PET-OMat-S (machine-learned potential) gives In₅As₃SO₂ in Pmm2 (+0.8% strain applied along the [100] axis) a volume per atom of 27 Å³ per atom.
DFT (PBEsol) gives Tl2BaSn2Te4 in C2/m (+3% uniaxial strain along [010]) a strain energy of 3.540 meV/atom and a stress along the uniaxial loading direction (positive for tension) of 1.075 GPa.
HSE06 hybrid DFT predicts that Ga4PAsSb2 in R3m (at 6 GPa) (remark: doubtful) has a computed electronic band gap of 0.3 eV.
r2SCAN meta-GGA gives W₅NbAl₂ in P-4m2 a ρ of 14.15 g/cm^3, a mean nearest-neighbor separation of 2.569 Å, a lattice parameter a of 5.014 Å, a c-axis lattice parameter of 4.975 Å and an average distance from the Nb site to its 14 nearest neighbors of 2.909 Å.